trigonal Al₃GaB₂As₆ (P3m1), Ge substitutional on As (site 3 of 6), 1 in every 24 substituted by HSE06 (remark: doubtful: it includes the strain energy of another functional's geometry) → substitution energy 2.14 eV
PdCuZnAl (P4mm) by PBEsol → formation energy from the elements -0.47 eV/atom